First-principles data

r²SCAN on r²SCAN+rVV10 geometries predicts that a surface O atom (bonded to H and 2 Al; donating an H bond to O; 2.5 Å below the adsorbate-free surface's top heavy atom) beside the adsorbed product of the step O-H* + HfCl4 → O-HfCl3* + HCl on amorphous Al2O3 bearing 7.2 OH groups per square nanometer (coverage 0.90 per nm²) (remark: one small patch, and a learned potential made the glass; the surface is metastable, as it has a lower form; the product may have lower forms) has a Q_Bader of O (ground state) of -1.55 e and a QTAIM charge of O in the presence of the core hole, including the hole's charge of -0.91 e.